With r2SCAN with semicore states, we obtain for an O atom (bonded to 2 In, 1 Ga and 1 Zn at 1.89 to 2.24 Å) in amorphous InGaZnO4 (cooled at 270 K/ps) (defect-free, quenched sample 2) (remark: such values missed their lab check; a learned potential made the glass) a ¹⁷O quadrupole coupling constant (C_Q) of 2.20 MHz.